beta-Mg2Si, Zr_Mg, 3.85% Zr doping by r²SCAN → lattice constant a 6.342 angstrom, mean distance between the dopant and its 4 nearest neighbours 2.696 angstrom, per-atom volume change ΔV/V_0 0.171 %
BaV2O6 (C2/m) by PBEsol → lattice constant a 11.75 angstrom, length of lattice vector b 3.731 angstrom, lattice constant c 7.453 angstrom